bare Ru(0001), (cyclopentadienyl)tris(dimethylamido)hafnium adsorbed on a full inhibitor layer of butanethiol (bound by BuSH → C4H9S* + ½ H2; 5.7 per nm²), 1.57 nm² cell, gas at 10 Pa
functional: transition-state theory on rev-vdW-DF2//r²SCAN+rVV10
remark: not checked against measurements; with estimated vibrations
log10 θeq of the intact molecule at 250 °C, neglecting reactions: -10.4

Pt(111) (clean surface), dimethylbis(methylcyclopentadienyl)hafnium adsorbed, cell footprint 1.07 nm², gas pressure set to 10 Pa
functional: transition-state theory on r²SCAN+rVV10
remark: a lower, reacted state exists; its electronic state is in doubt
log10 θeq of the intact molecule at 250 °C, neglecting reactions: 0.0

W(110) (clean surface), TaCl5 adsorbed on a full inhibitor layer of aniline (bound by aniline → C6H6N* + ½ H2; 2.0 per nm²), cell footprint 1.48 nm², gas pressure set to 10 Pa
functional: transition-state theory on rev-vdW-DF2//r²SCAN+rVV10
remark: not checked against measurements; the inhibitors move aside, over an unknown barrier; with estimated vibrations
log10 θeq of the intact molecule at 400 °C, neglecting reactions: 0.0

wurtzite CoO(0001) with 5.7 bridging OH per nm² (a model of cobalt's native oxide), tetrakis(dimethylamido)hafnium adsorbed on a full inhibitor layer of acetylacetone (enol) (bound by Hacac + OH* → C5H7O2* + H2O; 2.8 per nm²), 1.40 nm² cell, gas at 10 Pa
functional: transition-state theory on optB88-vdW//r²SCAN+rVV10
remark: not checked against measurements; this method nearly closes the oxide's gap; with estimated vibrations
log10 θeq of the intact molecule at 250 °C, neglecting reactions: -7.1

Mo(110) (clean surface), bis(ethylbenzene)molybdenum adsorbed on a full inhibitor layer of 3-hexyne (bound by hexyne → C6H9* + ½ H2; 3.3 per nm²), cell footprint 1.54 nm², gas pressure set to 10 Pa
functional: transition-state theory on rev-vdW-DF2//r²SCAN+rVV10
remark: not checked against measurements; a structure isn't fully relaxed; with estimated vibrations
log10 θeq of the intact molecule at 250 °C, neglecting reactions: -8.4

OH-terminated amorphous SiO2 (4.1 OH nm⁻²), MoO2Cl2 adsorbed on a full inhibitor layer of pyridine (bound by pyridine → pyridine*; 2.1 per nm²), cell footprint 1.45 nm², gas pressure set to 10 Pa
functional: transition-state theory on optB88-vdW//r²SCAN+rVV10
remark: not checked against measurements; one patch of a glass that a learned potential made; the slab has a lower form; with estimated vibrations
log10 θeq of the intact molecule at 400 °C, neglecting reactions: -5.5

OH-terminated amorphous TiO2 (4.1 OH nm⁻²), tricarbonyl(trimethylenemethane)ruthenium adsorbed on a full inhibitor layer of trimethoxy(propyl)silane (bound by Si(nPr)(OMe)3 + H* → SiC5H13O2* + CH4O; 2.0 per nm²), cell footprint 1.46 nm², gas pressure set to 10 Pa
functional: transition-state theory on HSE06-D3(BJ)//r²SCAN+rVV10
remark: not checked against measurements; one patch of a glass that a learned potential made; with estimated vibrations
log10 θeq of the intact molecule at 250 °C, neglecting reactions: -7.7

AlN(0001), with NH2 on three in four of the top Al atoms and NH3 on the rest, carrying the product of N-H* + Ru(EtCp)2 → N-Ru(EtCp)* + EtCpH, H2 adsorbed, cell footprint 1.00 nm², gas pressure set to 10 Pa
functional: transition-state theory on r²SCAN+rVV10
remark: not checked against measurements; the polar slab has an unscreened field; the precursor's own reaction is doubtful; the reference surface relaxed to a lower form
log10 θeq of the intact molecule at 250 °C, neglecting reactions: -7.4

Cu(111) (clean surface), tricarbonyl(2,3-dimethylbutadiene)ruthenium adsorbed on a full inhibitor layer of aniline (bound by aniline → C6H6N* + ½ H2; 5.4 per nm²), less one molecule per cell,, cell footprint 1.48 nm², gas pressure set to 10 Pa
functional: transition-state theory on optB88-vdW//r²SCAN+rVV10
remark: not checked against measurements; with estimated vibrations
log10 θeq of the intact molecule at 250 °C, neglecting reactions: -8.9

OH-terminated amorphous Al2O3 (7.2 OH nm⁻²), tetrakis(ethylmethylamido)hafnium adsorbed, cell footprint 2.22 nm², gas pressure set to 10 Pa
functional: transition-state theory on r²SCAN+rVV10
remark: not checked against measurements; includes a surface proton's move; one patch of a glass that a learned potential made; the slab has a lower form
log10 θeq of the intact molecule at 250 °C, neglecting reactions: -3.8

clean (100) surface of TiN, (1-ethyl-1,4-cyclohexadiene)(ethylbenzene)ruthenium adsorbed on a full inhibitor layer of pyridine (bound by pyridine → C5H4N* + ½ H2; 4.5 per nm²), cell footprint 1.78 nm², gas pressure set to 10 Pa
functional: transition-state theory on rev-vdW-DF2//r²SCAN+rVV10
remark: not checked against measurements; its electronic state is in doubt; with estimated vibrations
log10 θeq of the intact molecule at 250 °C, neglecting reactions: -10.9

amorphous Si3N4 with 4.3×10¹⁴ cm⁻² NH2 and 4.3×10¹⁴ cm⁻² NH, bis(ethylcyclopentadienyl)ruthenium adsorbed on a full inhibitor layer of hexafluoroacetylacetone (enol) (bound by Hhfac + NH2* → C5HO2F6* + NH3; 1.7 per nm²), cell footprint 1.16 nm², gas pressure set to 10 Pa
functional: transition-state theory on rev-vdW-DF2//r²SCAN+rVV10
remark: not checked against measurements; one patch of a glass that a learned potential made; the slab has a lower form; with estimated vibrations
log10 θeq of the intact molecule at 250 °C, neglecting reactions: -9.7

OH-terminated amorphous Ta2O5 (4.7 OH nm⁻²), acetylacetone (enol) adsorbed, cell footprint 1.27 nm², gas pressure set to 10 Pa
functional: transition-state theory on optB88-vdW//r²SCAN+rVV10
remark: not checked against measurements; one patch of a glass that a learned potential made; the slab has a lower form
log10 θeq of the intact molecule at 250 °C, neglecting reactions: -1.6

OH-terminated amorphous InGaZnO4 (6.9 OH nm⁻²), (dimethylamino)trimethylsilane adsorbed, cell footprint 1.16 nm², gas pressure set to 10 Pa
functional: transition-state theory on rev-vdW-DF2//r²SCAN+rVV10
remark: not checked against measurements; one patch of a glass that a learned potential made; the slab has a lower form
log10 θeq of the intact molecule at 250 °C, neglecting reactions: -7.3

Si(100)-(2×1):H with one H per dimer atom, Si2Cl6 adsorbed, cell footprint 1.18 nm², gas pressure set to 10 Pa
functional: transition-state theory on rev-vdW-DF2//r²SCAN+rVV10
remark: not checked against measurements
log10 θeq of the intact molecule at 250 °C, neglecting reactions: -9.7

OH-terminated amorphous HfO2 (6.7 OH nm⁻²), H2O adsorbed on a full inhibitor layer of butanethiol (bound by BuSH + OH* → C4H9S* + H2O; 3.3 per nm²), cell footprint 1.19 nm², gas pressure set to 10 Pa
functional: transition-state theory on rev-vdW-DF2//r²SCAN+rVV10
remark: r2SCAN+rVV10 missed its lab check on layers' densities and losses; one patch of a glass that a learned potential made
log10 θeq of the intact molecule at 250 °C, neglecting reactions: -7.3

a-WO3 with 4.1 OH/nm² (W native oxide model), HfCl4 adsorbed on a full inhibitor layer of bis(dimethylamino)dimethylsilane (bound by SiMe2(NMe2)2 + 2 H* → SiC4H13N* + C2H7N; 2.0 per nm²), cell footprint 1.46 nm², gas pressure set to 10 Pa
functional: transition-state theory on HSE06-D3(BJ)//r²SCAN+rVV10
remark: not checked against measurements; one patch of a glass that a learned potential made; other bonds change too; with estimated vibrations
log10 θeq of the intact molecule at 250 °C, neglecting reactions: -0.4

amorphous Si2N2O (1.7 NH2/nm², 3.4 OH/nm², 3.4 NH/nm²), tetrakis(ethylmethylamido)hafnium adsorbed, cell footprint 1.18 nm², gas pressure set to 10 Pa
functional: transition-state theory on HSE06-D3(BJ)//r²SCAN+rVV10
remark: not checked against measurements; crowded by its periodic images; one patch of a glass that a learned potential made; the slab has a lower form
log10 θeq of the intact molecule at 250 °C, neglecting reactions: -5.9